Calculated properties

dried non-crystalline SiO$_2$ with strained, surface-exposed Si and free OH at an areal density of 1.4 nm⁻², C atom (in C9H24N3Zr; bonded to 3 H and N; C-N 1.45 Å) of reacted Zr(NEtMe)4 (split into C9H24N3Zr (on O and Si) and C3H8N (on Si)), coverage 0.69 per nm² | r2SCAN ΔSCF on r2SCAN+rVV10 geometries (remark: not checked against measurements; one small patch, and a learned potential made the glass; the surface is metastable, as it has a lower form; other products may be lower) | C 1s CLS vs. C bonded to 3 H and N in gaseous tetrakis(ethylmethylamido)zirconium(IV) -0.65 eV | initial-state part of the C 1s shift (relative to C bonded to 3 H and N in gaseous Zr(NEtMe)4) 0.04 eV | final-state (screening) part of the C 1s shift (relative to C bonded to 3 H and N in gaseous Zr(NEtMe)4) -0.69 eV